Calculated properties

Task: estimate the r²SCAN result for Ba2SnOF6 [Cc].
Answer: average on-site force constant of Ba 97 N/m, average on-site force constant of Sn 534 N/m, average on-site force constant of O 263 N/m and average on-site force constant of F 89 N/m

Q: What does r²SCAN give for aluminum chromium selenide (AlCr4Se8) [F-43m] (temperature: 600 K)?
A: The upper cut-off frequency enclosing 50% of the integrated spectral thermal conductivity κ(ω) is 40 cm⁻¹ and the upper cut-off frequency enclosing 90% of the integrated spectral thermal conductivity κ(ω) is 90 cm⁻¹.